crystal	system	method	remark	result
vacuum-separated Hf0.5Zr0.5O2 (101) slab containing 8 cation planes and constructed from the nonpolar orthorhombic structure (space group Pbcn)	orientation given in the axes of a 4.9 × 5.7 × 5.2 Å cell, Hf planes alternating with Zr planes, 2 H2O per surface, in-plane cell area 41 Å²	r²SCAN+rVV10	not checked against measurements; it may have no barrier to the lower form; sensitive to the arrangement of H; only metastable	average bond length of 3-fold cation-coordinated OH at the termination with the higher vacuum level 2.30 Å; mean Bader charge on OH coordinated to 3 cations on the higher-vacuum-level side -0.69 e
isolated slab with 8 metal-atom layers built from bulk P21/c HfO2 in the (110) orientation	surface loading of 3 HCl for every 38 Å² of each face	r²SCAN+rVV10	not checked against measurements	average M–OH bond length for surface OH coordinated to 3 cations 2.25 Å; average net charge from Bader analysis of surface OH attached to 3 metal centers -0.67 e; mean cation–H2O bond distance for 1-fold coordinated H2O at the surface 2.14 Å; average Bader charge of surface H2O bonded to 1 cation -0.01 e